Simulation summary

| crystal | symmetry | method | computed band gap [eV] |
|---|---|---|---|
| Mg4PdCu2 | R-3m | DFT-r2SCAN | 0.00 |
| HfSbS | C2/m | DFT-r2SCAN | 0.00 |